Simulation summary

Cr2WMoN4 (space group P3m1) (+1.6% biaxial strain in the (0001) plane) was studied in DFT-PBE, where its electronic density of states near the Fermi level (within about 0.4 eV) equals 0.632 states/eV per atom, its strain energy per atom equals 9.334 meV per atom and its mean in-plane stress σ∥ (positive = tensile) equals 10.45 GPa.

Within DFT-PBEsol, PdAu2In3 (space group Cmmm) (biaxial ε∥ = -2%, (100) plane) (remark: doubtful) is found to have an electronic density of states near the Fermi level (within about 0.4 eV) of 0.368 states/eV per atom and a strain energy per atom of 6.528 meV per atom.

Co2NiPt2CuAl6 (space group Pmm2) (+1.6% uniaxial strain along [001]) was studied in DFT-PBEsol, where its electronic density of states near the Fermi level (within about 0.4 eV) equals 0.401 states/eV per atom, its strain energy per atom equals 1.938 meV per atom and its applied uniaxial stress (σ > 0 for tension) equals 3.071 GPa.

tin ditelluride (SnTe2) (space group Fd-3m) was studied in DFT (LDA), where its electronic density of states near the Fermi level (within about 0.4 eV) equals 0.642 states/eV per atom.

Within DFT-r2SCAN, HfV3O8 (space group Immm) is found to have an electronic density of states near the Fermi level (within about 0.4 eV) of 0.336 states/eV per atom, a spin polarisation near the Fermi level of 99.90 % and a largest local spin magnetic moment μ_spin of 0.952 Bohr magnetons.

TiWMo2Se6Te2 (space group Cm) was studied in PBE+D3(BJ), where its electronic density of states near the Fermi level (within about 0.4 eV) equals 0.370 states/eV per atom.

Within DFT-r2SCAN, Ti2ZrN3 (space group P2/m) is found to have an electronic density of states near the Fermi level (within about 0.4 eV) of 0.409 states/eV per atom.

μ-Nb7Co6 (biaxial ε∥ = +2%, (0001) plane) was studied in DFT-r2SCAN, where its electronic density of states near the Fermi level (within about 0.4 eV) equals 0.985 states/eV per atom.

Within DFT-PBEsol, PbSi7C4Ge4 (space group P3m1) is found to have an electronic density of states near the Fermi level (within about 0.4 eV) of 0.159 states/eV per atom.

Within DFT-PBE, ordered Ta0.5Nb0.5C (space group P-6) (keeping the TaNbN2 lattice) is found to have an electronic density of states near the Fermi level (within about 0.4 eV) of 0.529 states/eV per atom.

Hf8C3N3 (space group C2/m) was studied in LAK, where its electronic density of states near the Fermi level (within about 0.4 eV) equals 0.413 states/eV per atom.

Within DFT-PBEsol, FeCoB (space group Cm) (under uniaxial strain of +0.8% in the [010] direction) is found to have an electronic density of states near the Fermi level (within about 0.4 eV) of 0.880 states/eV per atom, a spin polarisation near the Fermi level of -31.41 %, a largest local spin magnetic moment μ_spin of 1.957 Bohr magnetons, a strain energy per atom of 0.513 meV per atom and an applied uniaxial stress (σ > 0 for tension) of 2.292 GPa.

Within optB88-vdW, NbWSn2S8 (space group Cm) (under uniaxial strain of +3% in the [100] direction, other dimensions fixed) is found to have an electronic density of states near the Fermi level (within about 0.4 eV) of 0.373 states/eV per atom.

Mo2Ga5 (space group P4/mbm) (shear strain of +5.4% between the [100] and [001] directions) was studied in SCAN, where its electronic density of states near the Fermi level (within about 0.4 eV) equals 0.439 states/eV per atom.

ordered PdSe0.75S1.25 (space group R3) (biaxial ε∥ = +2%, (10-10) plane) was studied in DFT-r2SCAN (remark: doubtful: the average over energy may be far from the value at the Fermi level itself, and can even change the other way), where its electronic density of states near the Fermi level (within about 0.4 eV) equals 0.546 states/eV per atom.

Within TPSS, NbMo2TaS8 (space group P-6m2) (remark: doubtful) is found to have an electronic density of states near the Fermi level (within about 0.4 eV) of 0.338 states/eV per atom.